Computed values

monoclinic ZrO2, carbon on the oxygen site next to chlorine on the oxygen site, charge -1, on the O site with 4 Zr at 2.15 to 2.27 Å and the O site with 3 Zr at 2.05 to 2.16 Å, atom: Cl with 4 Zr at 2.43 to 2.93 Å, 7 O at 2.60 to 3.05 Å and 1 C at 2.82 Å, part of the defect / r2SCAN ΔSCF (remark: such values missed their lab check, which had only other elements) / Cl 2p core-level shift with respect to Cl_O in the +1 charge state -0.69 eV / initial-state Cl 2p binding-energy shift with respect to the Cl_O defect with charge +1 -0.59 eV / final-state relaxation contribution to the Cl 2p BE shift (reference: Cl on the O sublattice at charge +1) -0.10 eV